| Crystal | System | Theory | Remark | Result |
|---|---|---|---|---|
| H interstitial near the GeO<sub>2</sub>–Ge(111) interface | amorphous GeO<sub>2</sub> layer, 1.2 Å away from interface 1, bonded to 1 oxygen atom(s) when the charge is +1 and 1 when it is -1 | TASK | one site in one model; a metastable level in HSE06; the H stays a proton, with its electrons on the stack's own atoms; the same calculation in HSE06 missed its lab check | E(+1/0) − E<sub>V</sub>, with E<sub>V</sub> of Ge 0.30 eV; E(0/-1) − E<sub>V</sub>, with E<sub>V</sub> of Ge 0.29 eV |
| H interstitial near the Al<sub>2</sub>O<sub>3</sub>–Ge(001) interface | Al<sub>2</sub>O<sub>3</sub> on the lower Ge(001) face, interface 2, 6.8 Å into the Ge, bonded to 2 Ge for q = +1, to 1 Ge for q = -1 | DFT (r2SCAN) | one site in one model; a metastable level in HSE06; not converged with the cell's size; the same calculation in HSE06 missed its lab check | E(+1/0) − E<sub>V</sub>, with E<sub>V</sub> of Ge 0.18 eV; E(0/-1) − E<sub>V</sub>, with E<sub>V</sub> of Ge 0.17 eV |
| H interstitial near the HfO<sub>2</sub>–Ge(001) interface | 1.2 Å into the Ge from interface 2, the lower (001) face of Ge against HfO2, bonded to 1 O at charge +1, bonded to 1 O at charge -1 | HISS | one site in one model; one charge is only metastable; includes a wider rearrangement of the stack; its depth differs with its charge; the same calculation in HSE06 missed its lab check | E(+1/0) − E<sub>V</sub>, with E<sub>V</sub> of Ge 1.16 eV |